r2SCAN on r2SCAN+rVV10 geometries run on H-covered Si(100)-p(2×1) with all dimers doubly occupied (one H per dimer Si), O atom (in C5H6F3O2; bonded to H and C; donating an H bond to O) of reacted trifluoroacetylacetone (enol) (turned into C5H6F3O2 (with H from the slab, on Si)), adsorbed at a surface density of 0.85 × 10¹⁴ per cm² (remark: other products may be lower) finished: ground-state partial charge on O from Bader analysis = -1.22 e, Bader charge on O in the core-hole state, including the charge of the hole = -0.73 e, adsorbate Bader electron gain in the core-hole state (overstates charge transfer) = 0.10